Calculated properties

## triclinic Mn5Os [P1]
SevenNet-l3i5 (machine-learned potential) results
atomic volume: 11.6 Å3/atom

## monoclinic MgZn3SeTe3 [Cm], neutral Te antisite on the Se site, 32-site supercell, all Δμ = 0 relative to the elemental phases
DFT (PBEsol) results
formation enthalpy: 0.53 eV

## trigonal WAlN2(11-20) surface [P3m1], film 7.5 angstroms in thickness
r2SCAN+D3(BJ) results
specific surface energy: 2.08 J/m2

## orthorhombic ZrPtGe [Pnma]
r2SCAN+D3(BJ)-ATM results
electronic density of states near the Fermi level (within about 0.4 eV): 0.235 states/eV per atom

## hexagonal lanthanum oxysulfide [P-3m1]
HSE06@PBE results
calculated bandgap energy: 4.25 eV

## orthorhombic TiNi3Si4 [Pmc2_1], Sb substitutional on Si (site 3 of 4), doped with 12.5% antimony
r2SCAN meta-GGA results
unit cell dimension a: 3.060 Å
b-axis length: 12.36 Å
lattice constant c: 5.680 Å
average distance from the dopant site to its 10 nearest neighbors: 2.721 Å
ΔV_atom/V_atom: 5.992 %

## Co6SiGe2 [P-62m], As substituting for Ge, 1 in 6
MS-PBEl results
remark: doubtful: the cells may be in different spin or electronic states, so their differences needn't come from the stated change
electronic density of states near the Fermi level (within about 0.4 eV): 0.652 states/eV per atom
spin polarisation near the Fermi level: -54.71 %
total spin magnetic moment of the cell: 19.94 μ_B
largest local spin magnetic moment μ_spin: 1.367 μ_B

## monoclinic SnSi6 [C2/m]
HSE06 hybrid DFT results
calculated largest spacing between adjacent energy levels near the Fermi level: 0.303 eV
calculated energy gap between occupied and unoccupied states: 0.303 eV